Simulation summary

Crystal, Space group, Case, Functional, Result
Ca2LaAg2Al7, R-3m, -, r2SCAN meta-GGA, electronic DOS in a window of about ±0.4 eV centered on the Fermi energy 0.383 states/eV per atom; enthalpy of mixing ΔH_mix from the R-3m end members Ca3Ag2Al7 and La3Ag2Al7 0.279 meV atom⁻¹
NbPdSi, Pnma, "substitutional Li on the Si site, 12.5% Li doping", r2SCAN+rVV10, electronic DOS in a window of about ±0.4 eV centered on the Fermi energy 0.503 states/eV per atom
La4Ni8AgAuSb6, I-42m, -, r2SCAN meta-GGA, electronic DOS in a window of about ±0.4 eV centered on the Fermi energy 0.533 states/eV per atom; enthalpy of mixing ΔH_mix from the P-4m2 end members La2Ni4AuSb3 and La2Ni4AgSb3 -0.595 meV atom⁻¹
Zr2Fe2Cu, C2/c, -, r2SCAN meta-GGA, electronic DOS in a window of about ±0.4 eV centered on the Fermi energy 1.020 states/eV per atom
Ca2Zn3InGa4, C222, "substitutional Hf on the Ca site, sublattice concentration 1/6", HSEsol, electronic DOS in a window of about ±0.4 eV centered on the Fermi energy 0.211 states/eV per atom
VB3, C2/m, "neutral missing B atom (7-fold site), cell size N_atoms = 24", HSE06 hybrid DFT, electronic DOS in a window of about ±0.4 eV centered on the Fermi energy 0.207 states/eV per atom
MgCu2O3, Pmmn, "Al substituting for Mg, 1 in 8", r2SCAN+SOC, electronic DOS in a window of about ±0.4 eV centered on the Fermi energy 0.398 states/eV per atom
MgScZr2C, P4/mmm, "substitutional O on the C site, sublattice concentration 1/6", BEEF-vdW, electronic DOS in a window of about ±0.4 eV centered on the Fermi energy 0.644 states/eV per atom